Computed values

3C-SiC in F-43m, Na on Si's site, neutral, 3 unpaired electrons, 1e20 defects/cm³ by HSE06 (partly with r2SCAN force constants) + T-matrix and Boltzmann transport (remark: the same calculation in r2SCAN missed its lab check; leaves out scattering by the defect's spin or reorientation; may not be converged in the phonon mesh; the change in the bonds probably reaches beyond the atoms calculated; from a small supercell, whose images affect the defect strongly) -> lattice contribution to the thermal conductivity at 200 K 316 W m⁻¹ K⁻¹, lattice contribution to the thermal conductivity at 400 K 177 W m⁻¹ K⁻¹, lattice contribution to the thermal conductivity at 600 K 128 W m⁻¹ K⁻¹
reaction Si3H8* → SiH3SiH2* + SiH3* on Si-terminated C54-TiSi2(111) precovered with 8.8 Si per nm², 1.36 nm² cell by r2SCAN+rVV10//rev-vdW-DF2 (remark: the same calculation in rev-vdW-DF2 missed its lab check on clean surfaces' barriers) -> activation energy from the adsorbed reactant 0.87 eV, reverse reaction barrier with respect to separately adsorbed products 1.93 eV, E_TS − E(gas-phase reactant) 0.40 eV
unsupported 6-cation-layer HfO₂ (1̄11) slab cleaved from the monoclinic P21/c phase, bare, doped with 2 Al for Hf and 1 O vacancy per 44 Å² cell, dopants in the middle layers by LDA on r2SCAN+rVV10 geometries (remark: not checked against measurements) -> energy to dissolve Al from α-alumina, with the displaced host cations forming monoclinic HfO₂ 1.601 eV per Al, magnitude of the dopant-induced change in the vacuum potential step across the slab 0.06 eV
SiHN(C(CH3)(NCH(CH3)2))(CH(CH3)2) adsorbed on Co/Si-terminated CoSi2(110) by optB88-vdW//rev-vdW-DF2 (remark: the same calculation in rev-vdW-DF2 missed its lab check) -> formation energy w.r.t. CH₄(g) + NH₃(g) + SiH₄(g) + H₂(g) 4.69 eV
formation of solid ruthenium from Ru(CH₂CHCHCH₂)(CO)₃(g) and 3/4 CH₃CH(CH₃)OH(g) with evolution of 3/4 CH₃C(CH₂)OH(g), 1/4 CH₂CHCHCH₂(g) and 3 CH₂CO(g) by ωB97M(2) with measured sublimation enthalpies (remark: the same calculation in ωB97M-V missed its lab check) -> ΔH_rxn(298 K) 4.05 eV
single Ta atom on freestanding 1H-MoS₂ monolayer with two adjacent S vacancies in the top S layer by r2SCAN+rVV10 (remark: not checked against measurements; from below, a trap on the path costs more to leave; leaving the opening costs more) -> through-layer migration barrier for an atom landing on the upper face, relative to its landing site 3.11 eV, through-layer migration barrier for an atom landing on the lower face, relative to its landing site 0.20 eV
gas-phase dissociation RhCp(CO)(NCMe) → RhCp(NCMe) + CO, NCMe: acetonitrile by ωB97M-V//ωB97X-D3(BJ) (remark: not checked against measurements) -> bond dissociation energy (BDE) at 0 K 1.97 eV
gas-phase electron-impact dissociative ionization e + Co(OAc)₂ → Co(OAc)⁺ + OAc + 2e by ωB97M-V//ωB97X-D3(BJ) (remark: not checked against measurements) -> 0 K thermochemical limit for the reaction 12.18 eV